| compound | system | theory | remark | shift of the electron barrier (doped less clean) [eV] |
|---|---|---|---|---|
| PtSi(110)//Si0.5Ge0.5(111) interface, C on Ge/Si site | 1.25×10¹⁴/cm² | hybrid DFT (HSE06) | another sort of site lies lower; the Fermi level reaches a band edge; an idealized interface; the same calculation in r2SCAN failed its lab check | -0.01 |
| In in place of Si at the interface of TiSi(010) on Si(110) | 1.59×10¹⁴ per cm² | DFT (r2SCAN) | an idealized interface; this method failed its lab check | 0.04 |
| Ge-for-Si substitution at the TiSi2(010)/Si(001) interface, TiSi2 in the C54 phase | 0.67×10¹⁴/cm² | DFT (r2SCAN) | an idealized interface; this method failed its lab check | 0.00 |
| Sb substituting for Si at the WSi2(110)/Si(001) interface | 1.12×10¹⁴/cm² | DFT (r2SCAN) | a nearly equal site gives another shift; an idealized interface; this method failed its lab check | -0.14 |
| S substituting for Si at the MoSi2(001)/Si(110) interface | 1.59×10¹⁴/cm² | hybrid DFT (HSE06) | an idealized interface; the same calculation in r2SCAN failed its lab check | -0.11 |
| PtSi(001)/Si(001) interface with Ge substituted for Si | 0.84×10¹⁴/cm² | DFT (r2SCAN) | the Fermi level reaches a band edge; an idealized interface; this method failed its lab check | -0.01 |
| CoSi2(110)/Si(110) interface with S substituted for Si | 0.8×10¹⁴/cm² | DFT (r2SCAN) | an idealized interface; this method failed its lab check | 0.00 |
| PtSi(001)/Si(001) interface with Sb substituted for Si | 0.84×10¹⁴/cm² | hybrid DFT (HSE06) | an idealized interface; the same calculation in r2SCAN failed its lab check | -0.23 |
| interfacial In occupying the Ga site at the Au(001)/GaAs(001) contact | 1.56×10¹⁴/cm² | hybrid DFT (HSE06) | a coarse k-mesh; an idealized interface; the same calculation in r2SCAN failed its lab check on Si and Ge | 0.02 |
| Sb_Si at the B-type CoSi2/Si(111) interface | 1.95×10¹⁴/cm² | DFT (r2SCAN) | a lone dopant may differ; an idealized interface; this method failed its lab check | -0.31 |